DFT results

HSE06 on r2SCAN geometries run on low-density amorphous InGaZnO4 (4.75 g/cm³), O atom (bonded to 1 In and 3 Zn at 1.98 to 2.07 Å), melt-quench model no. 5, without defects (remark: such values missed their lab check; a learned potential made the glass) finished: quadrupole coupling C_Q of ¹⁷O = 3.10 MHz
LAK on r2SCAN geometries run on a-InGaO (In:Ga = 1:1), Ga atom (bonded to 4 O at 1.83 to 1.87 Å), melt-quench model no. 4, without defects (remark: such values missed their lab check; a learned potential made the glass) finished: quadrupole coupling C_Q of ⁷¹Ga = 9.1 MHz
RPBE on r2SCAN geometries run on Ni3Si (space group Pm-3m), antiphase boundary on (111), with a shift of 1/2[1-10] (remark: the same calculation in r2SCAN missed its lab check) finished: fault energy = 471 mJ/m²
scalar-relativistic r2SCAN run on isolated Sn⁰–Cs⁰ atom pair, collision: head-on, energy: CM frame, electronic state: lowest found (remark: not checked against measurements) finished: distance of closest approach (at 1000 eV) = 0.743 Å, distance of closest approach (at 3000 eV) = 0.534 Å
RPBE run on NH adsorbed on Ru(0001)-(2×2)-O with 0.25 ML O in hcp hollows, 0.99 intact molecules per nm² (remark: not checked against measurements) finished: adsorption energy (negative if bound) = -4.18 eV
DFT-PBEsol run on single Al atom adsorbed on Mo(100) finished: distance to the nearest Mo atom (at the easiest hop's saddle) = 2.50 Å, height above the clean surface's outermost atom (at the easiest hop's saddle) = 1.14 Å, Bader charge (at the easiest hop's saddle) = 0.68 e, magnitude of its Hirshfeld spin moment (at the easiest hop's saddle) = 0.00 μB
LAK on r2SCAN geometries run on amorphous In2O3, O atom (bonded to 4 In; 2.79 Å from the defect) at interstitial H (charge +1; as a hydroxyl; nearest metals In at 2.5 Å, In at 2.6 Å, In at 2.7 Å, In at 2.7 Å and In at 2.7 Å) (remark: such values missed their lab check; a learned potential made the glass; the sign means little, as η is near 1) finished: quadrupole coupling C_Q of ¹⁷O = -1.79 MHz
DFT-r2SCAN run on O in an interstitial site of the Σ3 (111)[1-10] symmetric tilt boundary of CsCl-type RuAl, 1.62 solute atoms/nm² finished: shortest O-Al distance = 1.88 Å, shortest O-Ru distance = 2.33 Å, Bader charge of the O solute = -1.57 e, expansion normal to the boundary, relative to the clean one = 0.02 Å
rev-vdW-DF2 run on the reaction CH4* → CH3* + H* on Si-terminated TiSi(210) (axes b < c < a) (remark: this method missed its lab check) finished: activation barrier from the adsorbed reactant = 1.13 eV, energy of the transition state relative to the gas-phase reactant = 0.88 eV
DFT-HSE06 run on monoclinic ZrO2 (space group P21/c), Ta migration by the vacancy mechanism, path: the lowest for long-range travel along one line, on Zr's site, paired with a vacancy of Zr, charge -3 (remark: a rival form or path lies close; not checked against measurements) finished: migration volume (positive if pressure raises the barrier) = -0.4 Å³, slope of the migration barrier with tensile biaxial strain in the (001) plane = -46 meV/%, slope of the migration barrier with tensile strain under uniaxial stress along [100] = -11 meV/%
scalar-relativistic CCSD(T) run on an isolated pair of neutral Ge and Zr atoms, lowest electronic state found, relative to the separate atoms (remark: not checked against measurements) finished: interaction energy (0.4 Å apart) = 3825.0 eV, interaction energy (0.45 Å apart) = 2733.3 eV, interaction energy (0.5 Å apart) = 2021.4 eV, interaction energy (0.6 Å apart) = 1093.9 eV, interaction energy (0.7 Å apart) = 610.2 eV, interaction energy (0.8 Å apart) = 365.5 eV
r2SCAN+rVV10 run on methylated silica glass (SiCOH) with three Si atoms for every two methyl groups (simulation cell Si27C18O45H54), reaction Si-CH3 + NH3 → Si-NH2 + CH4 of one molecule with one Si-CH3 bond, at a typical Si–C linkage of 1.83 Å, target Si bonded to 3 O and 1 C, leaving C to 3 H and 1 Si, with Si–C–X angles of 108°, 111° and 113° (remark: not checked against measurements; the glass is a bond-switching model) finished: energy of the molecule beside the bond before it reacts (relative to the free gas and the empty glass) = -0.30 eV
harmonic transition-state theory on optB88-vdW//rev-vdW-DF2 run on reaction Al(CH3CH(CH2)CH3)2(Cp)* → Al(CH3CH(CH2)CH3)2* + (Cp)* on Al-terminated Al3Ta(110) (remark: the same calculation in rev-vdW-DF2 missed its lab check on barriers; the barrier may be too low, as DFT didn't follow the whole path) finished: log10 of the forward rate constant in s⁻¹ (200 °C) = 11.4, log10 of the forward rate constant in s⁻¹ (300 °C) = 11.7, log10 of the forward rate constant in s⁻¹ (400 °C) = 11.9, log10 of the backward rate constant in s⁻¹ (300 °C, per site at unit coverages) = 4.6, log10 of the reaction probability per collision from the gas (300 °C) = 0.0
scalar-relativistic r2SCAN run on isolated Al⁰–Co⁰ atom pair, collision: head-on, energy: CM frame, electronic state: lowest found (remark: not checked against measurements) finished: distance of closest approach (at 300 eV) = 0.659 Å, distance of closest approach (at 1000 eV) = 0.4421 Å, distance of closest approach (at 3000 eV) = 0.2927 Å
harmonic transition-state theory on RPBE//rev-vdW-DF2 run on CH3CH(CH3)NCHCNC(CH2)CH2* → CH3CH(CH2)NCHCNC(CH2)CH2* + H* on Ni(111) finished: log10 of the forward rate constant in s⁻¹ (200 °C) = 2.7, log10 of the forward rate constant in s⁻¹ (300 °C) = 4.4, log10 of the forward rate constant in s⁻¹ (400 °C) = 5.6, log10 of the backward rate constant in s⁻¹ (300 °C, per site at unit coverages) = 8.4
PBEsol ΔSCF on HSE06 geometries run on Si3N4/Si(001) interface, Si atom (bonded to 2 N at 1.75 to 1.80 Å and 2 Si at 2.31 to 2.47 Å; 1.2 Å into the Si from the interface) in a stack (remark: atoms' shifts narrowly missed their lab check; one small model of the interface; the frozen core made Si's shifts 12% too large in test molecules) finished: core-level Si 2p binding-energy shift (relative to the mean line inside the Si) = 1.28 eV, initial-state part of the Si 2p shift (relative to the mean line inside the Si) = 0.87 eV, final-state (screening) part of the Si 2p shift (relative to the mean line inside the Si) = 0.41 eV